Formula; Symmetry; System; Method; Remark; Result
otherwise hydrogen-terminated silicon (001)-(2×1) with one germanium atom in the nearest equivalent top site not bonded to the reaction site; -; reaction SiHCl3(g) → SiHCl2* + Cl* (dissociative adsorption) at the two atoms of one dimer (bare Si and bare Si), 2.36 nm² cell; transition-state theory on r2SCAN+rVV10; this method missed its lab check on barriers; "log10[k(800 °C)/s⁻¹], starting from the adsorbed state 11.0; log10[k(1000 °C)/s⁻¹], starting from the adsorbed state 11.1"
aqueous SiHF-Si on an edge of a ten-atom cage cut from silicon and capped with H, as on a (100) face; -; before any attack on the bond shown by the dash; ωB97M-V/SMD//B3LYP-D4; -; "Wiberg bond index of the Si–Si bond to the leaving group 0.96; IAO partial charge of the central Si 0.78 e; intrinsic atomic orbital (IAO) charge of the departing silicon -0.01 e; ε_HOMO -9.369 eV; orbital energy of the possibly diffuse LUMO 0.244 eV"
neutral Zr atom interacting with a neutral Xe atom in vacuum; -; lowest electronic state found, head-on collision, by centre-of-mass energy; scalar-relativistic Hartree-Fock; not checked against measurements; "distance of closest approach r_0 at E = 1000 eV 0.711 Å; distance of closest approach r_0 at E = 3000 eV 0.505 Å"
H/Si(111) with one H atop every surface Si atom; -; recoil ejection of Si from the surface, kick along the outward normal to the Si atom, which has 4 Si-Si bonds to the surface and lies 2.26 Å below the highest atom, 1.15 nm² cell at 0 K, one trajectory after a recoil of 13.28 eV; r2SCAN molecular dynamics; -; "normal translational energy E_n of Si at time 49.03 fs 3.18 eV; normal translational energy E_n of Si at time 60.52 fs 2.02 eV; normal translational energy E_n of Si at time 75.92 fs 1.34 eV; normal translational energy E_n of Si at time 93.03 fs 0.90 eV; normal translational energy E_n of Si at time 115.03 fs 0.62 eV"
cubic nickel monoaluminide; Pm-3m; unsupported (111) film with a thickness of 0.41 nm, made, 5 atomic layers, both faces Al-terminated; RPBE on rescaled r2SCAN geometries; this method missed its lab check on elements' work functions; Φ 4.35 eV
low quartz (silicon dioxide); -; copper at an interstitial site, charge 0, spin 1/2, about C2 symmetry, nucleus: O with 2 Si at 1.61 to 1.62 Å, 3.35 Å from the atom with the most spin, mean of 2 alike; r2SCAN on HSE06 geometries; "this charge is never the stable one; in a test radical the isotropic part was over 25% off the all-electron value"; "isotropic hyperfine parameter a for ¹⁷O -7.35 MHz; ¹⁷O dipolar hyperfine coupling T (A∥ = a_iso + 2T) -0.87 MHz"
cubic gallium antimonide; -; -; HSE06 (partly with r2SCAN force constants); -; "maximum phonon frequency 7.18 THz; directionally averaged slow transverse sound velocity 2.40 km/s; speed of sound of the fast TA branch averaged over all directions 2.68 km/s; longitudinal speed of sound v_L averaged over all directions 4.34 km/s"
clean Cu(111) surface after uptake of 13.7 Br atoms/nm²; -; removal of one surface atom as CuBr2(g), 0.66 nm² cell; rev-vdW-DF2//r2SCAN+rVV10; "not checked against measurements; a rebuilt layer, which a real surface needn't reach; an upper bound"; E_rem, lowest value among the sites found, any ligands sourced from the surface 1.94 eV
aqueous cleavage of the Sb-O bond of Sb(OH)2-OSb(OH)2 (a cluster model of the native oxide of a III-V compound of Sb) by H2O2 (keeping its O-O bond); -; 3 further explicit waters, etchant at 1 mol/L, associative path; LC-ωPBE-D3(BJ)/SMD//B3LYP-D4; this method missed its lab check; "Gibbs free energy of the reactant complex relative to the separated reactants at 25 °C 18.6 kJ/mol; first transition-state Gibbs energy referenced to infinitely separated reactants (antimony–oxygen bond formation and 2 hydrogen transfers, 25 °C) 74.2 kJ/mol; free energy of the adduct intermediate relative to the isolated reactants at 25 °C 33.5 kJ/mol; Gibbs free energy of the product complex relative to the separated reactants at 25 °C 27.9 kJ/mol"
Ga-Zn-O in the amorphous phase (Ga:Zn at. ratio 2:1); -; "O atom (neighbours Ga at 1.84 Å (which has 4 O), Ga at 1.86 Å (4 O), Ga at 2.03 Å (5 O); 2.8 Å from the defect) at interstitial H (charge -1; as H on metal; nearest metals Ga at 1.6 Å, Zn at 1.8 Å, Ga at 2.9 Å, Ga at 3.2 Å and Zn at 3.2 Å)"; HSE06 ΔSCF on r2SCAN geometries; "not checked against measurements; a learned potential made the glass; usually not the lowest form at this charge; includes a lasting rearrangement of the glass; without the cell's charged background, about 0.2 eV higher per unit of positive charge"; ΔBE(O 1s) relative to the O mean in the defect-free film 0.26 eV
TiO2:Zn (anatase, 1 Zn_Ti and 1 Zn_int in 8 formula units); -; lowest arrangement found, stress-free, space group P1, the ideal anatase cell's axes a ≤ b; DFT-PBEsol; the same calculation in PBEsol on the r2SCAN+rVV10 structure missed its lab check; "a-axis high-frequency permittivity ε_∞ 6.42; bb component of the electronic dielectric tensor 6.14; c-axis electronic dielectric constant 5.92"
3C-silicon carbide; F-43m; boron substitutional on carbon, 3C polytype, charge 0, spin 1/2, about C1 symmetry, nucleus: Si with 3 C at 1.88 to 1.91 Å and 1 B at 1.93 Å, 1.93 Å from the atom with the most spin; DFT-HSE06; -; "Voronoi atomic spin population ρ 0.016 electrons; s-orbital spin population in the atom's PAW sphere -0.001 electrons; atomic p spin population ρ_p (PAW sphere) 0.005 electrons; integrated d spin density inside the atomic PAW sphere 0.008 electrons"
InGaZnO4 in a low-density amorphous state at 5.24 g/cm³; -; "In atom (bonded to 6 O; 3.62 Å from the defect) at interstitial H (charge +1; as a hydroxyl; nearest metals Zn at 2.6 Å, Zn at 2.6 Å, In at 2.8 Å, In at 2.9 Å and Ga at 3.2 Å)"; DFT-r2SCAN; "not checked against measurements; a learned potential made the glass; without the cell's charged background, about 0.2 eV higher per unit of positive charge; with the core hole its sign may differ"; "ΔE_B(In 1s, initial state) with respect to the pristine-film In average -0.70 eV; initial-state In 1s core-level shift (CLS) from the same atom's binding energy in the pristine structure -0.17 eV"
bare RuAl(110); -; "Cl atom (in Cl2Si; bonded to Si; one of 2 alike) of reacted SiHCl3 (split into Cl2Si (on Ru), H (on Ru) and Cl (on Al and Ru)), coverage 1.00 per nm²"; r2SCAN ΔSCF on r2SCAN+rVV10 geometries; "not checked against measurements; other products may be lower"; "Cl 2p3/2 BE shift (after adding the work function of the surface without adsorbates, reference: Cl attached to Si in SiHCl3 vapor) -3.29 eV; Cl 2p3/2 BE shift, initial-state part (adsorbate-free surface WF added, reference: Cl bonded to Si in gas-phase SiHCl3) -0.72 eV; final-state effect on the Cl 2p3/2 core-electron binding energy shift from Cl bonded to Si in gaseous SiHCl3, with energy scales aligned by adding the adsorbate-free surface's work function -2.57 eV"
β-Si3N4(0001) with 6.0 NH2 and 6.0 NH per nm²; -; band of the scissor of NH2 bonded to Si (2 modes per cell) at the reacting site before the step N-H* + SiMe3Cl → N-SiMe2Cl* + CH4, 1.5 nm² cell; HSE06-D3(BJ); not checked against measurements; I_IR per cell (E ⊥ surface) 61 km/mol
gas-phase dissociative ionization e⁻ + GaMe(tBu) → Ga(tBu) + CH3⁺ + 2 e⁻; -; -; ωB97M-V//ωB97X-D3(BJ); not checked against measurements; thermochemical reaction threshold ΔE(0 K) 11.18 eV
solid Zn(C13H30N3S)2 (C13H30N3S has SMILES CC(C)(C)N=S(C)(=NC(C)(C)C)[N-]C(C)(C)C); -; molecular crystal, space group C2/c, 2 formula units per primitive cell, an ordered model of a disordered crystal; r2SCAN-D4//rev-vdW-DF2; the same calculation in rev-vdW-DF2 missed its lab check on differences between like compounds; "electronic energy change on sublimation (no vibrational terms) 136.0 kJ/mol; sublimation enthalpy at 298 K from the static energy with a −2RT correction 131.0 kJ/mol; ΔE_disp (D4 part of the static sublimation energy) 103.8 kJ/mol"
amorphous In-Zn oxide (In:Zn = 1:2); -; "O atom (bonded to 1 In and 3 Zn; 3.27 Å from the defect) at an O vacancy (charge 0; the missing O was bonded to 2 In and 2 Zn; nearest metals Zn at 1.7 Å, In at 1.8 Å, In at 2.1 Å, Zn at 2.9 Å and Zn at 3.5 Å)"; DFT-r2SCAN; "such values missed their lab check; a learned potential made the glass; it may ionize in a larger cell"; "NQCC C_Q for ¹⁷O 2.34 MHz; EFG asymmetry parameter η 0.11"
bare Cu(111) versus methylated amorphous SiO2 (a model of SiOCH), with 2.8 Si-CH3 and 1.4 OH per nm²; -; initial uptake of bis(diethylamino)silane with no inhibitor, precursor at 10 Pa; transition-state theory on rev-vdW-DF2//r2SCAN+rVV10 (no better than guessing on published processes); "this method missed its lab check on sticking probabilities; first steps on ideal surfaces, not a film's selectivity; one patch of a glass that a learned potential made; the slab may have a lower form; this approach missed its lab check on selectivity; uptake on Cu(111) may be too high; uptake on SiOCH may be too high"; "log10 of the relative uptake rate on Cu(111) versus SiOCH at 150 °C 2.6; log10 of the relative uptake rate on Cu(111) versus SiOCH at 250 °C 3.5; log10 of the relative uptake rate on Cu(111) versus SiOCH at 350 °C 4.2"
amorphous InGaZnO_x (In/Ga/Zn molar ratio 1/1/2); -; "Ga atom (neighbours O at 1.80, 1.82 and 1.86 Å; H at 1.68 Å; nearest metal Zn at 2.88 Å; 1.68 Å from the defect) at an O vacancy holding one H (charge +1; as H on metal; the missing O was bonded to 1 In, 1 Ga and 2 Zn; nearest metals Zn at 1.9 Å, Ga at 1.9 Å, In at 2.2 Å, Zn at 2.4 Å and In at 3.4 Å)"; HSE06 on r2SCAN geometries; "such values missed their lab check; a learned potential made the glass; the sign means little, as η is near 1"; "⁷¹Ga quadrupole coupling C_Q (eQV_zz/h) 17.2 MHz; EFG asymmetry parameter η 0.91"
bare W(110) surface; -; N atom (bonded to 2 C, and to W of the surface) of intact adsorbed 1,2,4-triazole, coverage 0.88 per nm²; r2SCAN ΔSCF on r2SCAN+rVV10 geometries; its lab check passed, but had no case like this; N 1s binding energy (referenced to the Fermi level, calibrated to one measured line) 398.18 eV
the reaction H2* + F* → HF* + H* on Ru(0001) precovered with 5.9 I per nm²; -; 1.02 nm² cell; optB88-vdW//rev-vdW-DF2; not checked against measurements; reaction energy with each species adsorbed separately 0.28 eV
dissociation of gaseous WOCl4(C2H4)⁻ into WOCl4⁻ and C2H4; -; -; ωB97M-V//ωB97X-D3(BJ); not checked against measurements; fragmentation energy at 0 K 0.18 eV
a regular Si-Si bond near the interface of SiO2 on Si0.5Ge0.5(001) strained to Si; -; 1.6 Å into the Si0.5Ge0.5 from interface 1, total charge 0, reaction: Si-Si + HF → Si-F + H-Si; RPBE + transition-state theory with a kT/h prefactor; "one path at one site in one model; not checked against measurements"; "base-10 logarithm of the zero-point-corrected forward rate in s⁻¹ at 125 °C -8.7; base-10 logarithm of the zero-point-corrected forward rate in s⁻¹ at 400 °C 0.4"
reactant complex of the gas-phase reaction SiCl(CH3)3 + Si(O)(OSiH3)2 → Si(CH3)3(OSiCl(OSiH3)2); -; "singlet; second reactant: a molecular model of a silanone, which is an Si=O; surface modeled: silica"; ωB97X-D3(BJ); -; "S_rel (298 K, 1 bar, separated reactants as zero) -170.9 J/(mol K); sum of Hirshfeld charges on the atoms of the first reactant 0.29 e"
amorphous InGaZnO_x (In/Ga/Zn molar ratio 2/1/1); -; Ga atom (bonded to 4 O at 1.82 to 1.92 Å), defect-free, quenched sample 2; HSE06 on r2SCAN geometries; "such values missed their lab check; a learned potential made the glass; the sign means little, as η is near 1"; ⁷¹Ga quadrupole coupling C_Q (eQV_zz/h) 20.3 MHz
an intermediate of the gas-phase ligand exchange Ir(acac)(cod) + Si2H6 → IrH(cod) + CH3C(O)CHC(CH3)OSiH2SiH3; -; "singlet, whose only reacting bonds are the old Ir-O and the new Ir-H; acac: acetylacetonate, cod: 1,5-cyclooctadiene"; ωB97X-D3(BJ); -; "iridium–oxygen distance for the bond that the reaction cleaves 2.07 Å; Mayer bond index of the Ir-O bond that the reaction cleaves 0.77; silicon–hydrogen distance for the bond that the reaction cleaves 2.57 Å; Mayer bond index of the Si-H bond that the reaction cleaves 0.07; Ir-H bond distance (bond that forms during the reaction) 1.57 Å; Mayer bond order for the iridium–hydrogen bond established in the course of the reaction 0.85"
hexagonal lanthana; -; complex of a zirconium substitutional on lanthanum and interstitial oxygen, charge -1, C3 but nearly C3v symmetry, local vibrational mode: the 2nd highest of 2, mostly of atoms other than the defect's O; HSE06 at r2SCAN's lattice; its lab check passed, but had no case like this; harmonic wavenumber ν̃ 620 cm^-1
bare Ir(111) surface; -; "surface Ir atom (bonded to 9 Ir, and to Cr of the adsorbate; level with the adsorbate-free surface's top heavy atom; one of 2 alike) beside reacted Cr(CO)6 (split into C4CrO4 (on Ir) and 2 × CO (on Ir)), coverage 0.98 per nm²"; r2SCAN ΔSCF on r2SCAN+rVV10 geometries; "its lab check passed, but had no case like this; other products may be lower"; "Ir 4f7/2 binding energy (referenced to the Fermi level, calibrated to one measured line) 60.38 eV; Ir 4f7/2 CLS relative to the substrate component -0.43 eV; initial-state contribution to the Ir 4f7/2 core-level shift relative to the substrate peak -0.44 eV; relaxation contribution to the Ir 4f7/2 chemical shift with respect to the substrate peak 0.01 eV"
wurtzite aluminum nitride; P63mc; technetium substitutional on aluminum, in its lowest form at each charge; DD-r2SCAN; not checked against measurements; "(+1/+2) defect level above the top of the valence band 2.36 eV; pressure coefficient of ε(+2/+1) − E_V -4 meV/GPa; d[E_C − ε(+2/+1)]/dP 47 meV/GPa"
Cl-loss channel forming GeF⁻ in DEA to gaseous GeFCl; -; -; ωB97M-V//ωB97X-D3(BJ); not checked against measurements; thermochemical reaction threshold ΔE(0 K) 3.32 eV
adsorbed SiH4 on CoSi(100) (mixed Co/Si termination, Cl precoverage 8.5 nm⁻²); -; 1.17 nm² cell; r2SCAN+rVV10//rev-vdW-DF2; "the slab's lower magnetic state isn't used; a rough estimate, and no saddle"; penetration energy of the molecule through the preadsorbed layer vs. gas phase 0.23 eV